First-principles data

Q: What does WC give for ZnRh2Ta (Fm-3m)?
A: The density of states within about 0.2 eV of the Fermi energy is 0.746 states/eV per atom and the Fermi-surface average of vF is 2.946 10⁵ m/s.

Task: estimate the r2SCAN result for RuGaGe (F-43m).
Answer: atomic volume 16.7 Å^3/atom

Task: estimate the vdW-DF-cx result for AuIn2ScO6 (P-1).
Answer: computed minimum direct band gap 1.562 eV

Task: estimate the PBEsol result for ZnRhHf4 (P4/mmm).
Answer: atomic volume 18.6 Å^3/atom

Task: estimate the HSE06 result for MoTiGeC3 (P3m1) (lattice parameters set to TiMoSiC3 values).
Answer: computed electronic band gap 0.00 eV

Q: What does r2SCAN-L give for PtWZr6 (I4/mmm)?
A: The atomic volume is 20.9 Å^3/atom.

Q: What does PBEsol give for NiYAs (P6_3/mmc)?
A: The atomic volume is 17.7 Å^3/atom.

Task: estimate the r2SCAN+D3(BJ) result for GaBr (C2/m) (lattice parameters set to GaCl values) (remark: without LO-TO splitting).
Answer: top zone-centre optical mode 343 cm-1

Q: What does HSE06+D3(BJ) give for Al2IBr (C2/m)?
A: The heat of formation is -0.57 eV per atom.

Task: estimate the LDA result for MgSbSeSI (C2/m).
Answer: average electron effective mass 0.29 m_e

Task: estimate the MVS result for Rb2GeF4Br2 (I4/mmm).
Answer: average electron effective mass 0.67 m_e

Task: estimate the r2SCAN result for CsPSSe2 (Immm) (+1.6% uniaxial strain along [100]) (remark: without LO-TO splitting).
Answer: top zone-centre optical mode 517 cm-1

Task: estimate the PBEsol result for Al2ScSi (I-4m2).
Answer: elastic stiffness c13 43.89 GPa, elastic stiffness c33 200.0 GPa, elastic stiffness c44 83.95 GPa, orientationally averaged unscreened plasma frequency 4.991 eV, basal-plane Drude plasma energy ħω_p 5.067 eV and c-axis Drude plasma frequency 4.836 eV

In experiments on unstrained MoBaO4 (scheelite, I41/a), the optical gap is 4.47 eV (powder, ball-milled 30 min at 850 rpm, crystallite size 27 nm, UV-Vis absorption).
Task: estimate the TPSSh result for scheelite-type MoBaO4 ((001)-plane biaxial strain: -1.5%).
Answer: computed minimum direct band gap 5.150 eV

Q: What does optPBE-vdW give for GaB4P4Sb (Imm2)?
A: The atomic volume is 14.8 Å^3/atom.

Task: estimate the MS1 result for NiRu2Mo (P-6m2) (at a pressure of 6 GPa).
Answer: density of states within about 0.2 eV of the Fermi energy 1.175 states/eV per atom and Fermi-surface average of vF 3.374 10⁵ m/s

Task: estimate the r2SCAN result for SnLiRbCl6 (P312) (at a pressure of 4 GPa).
Answer: unit-cell parameter a 6.375 Å, length of lattice vector c 6.426 Å, density 3.112 g cm⁻³, average nearest-neighbor distance 2.498 Å, shortest bond length from Sn to its first coordination sphere 2.429 Å and longest Sn–X distance (X = first-shell neighbor) 2.429 Å

Task: estimate the LDA result for TiS2 (Cm).
Answer: density of states within about 0.4 eV of the Fermi energy 0.649 states/eV per atom

Task: estimate the SevenNet-0 (machine-learned potential) result for CaSrSe4 (P2/c) (remark: without LO-TO splitting).
Answer: top zone-centre optical mode 164 cm-1

Q: What does AM05 give for MgAs2O6 (P-31m)?
A: The computed electronic band gap is 3.14 eV.

Q: What does rev-vdW-DF2 give for VS2 (R-3m)?
A: The magnetic moment is 0.14 μ_B/atom.

Task: estimate the HSE06 result for Y2PdTe (R3m).
Answer: density of states within about 0.2 eV of the Fermi energy 0.293 states/eV per atom and Fermi-surface average of vF 4.480 10⁵ m/s

Task: estimate the MACE-MPA-0 (machine-learned potential) result for Sn2Cs2PSb (P3m1).
Answer: G_VRH 9.62 GPa, Young's modulus (Voigt–Reuss–Hill average) 24.86 GPa, elastic stiffness c11 31.68 GPa, elastic stiffness c12 12.22 GPa, elastic stiffness c13 12.92 GPa and elastic stiffness c33 41.06 GPa

Task: estimate the r2SCAN result for LaRu2In2B (P4/mmm).
Answer: ρph(300 K) in the ab plane 40.66 μΩ cm, phonon-limited electrical resistivity ρc at 300 K 30.19 μΩ cm, dimensionless electron–phonon coupling λel-ph 0.200 and mean free path le of conduction electrons at 300 K 8.988 nm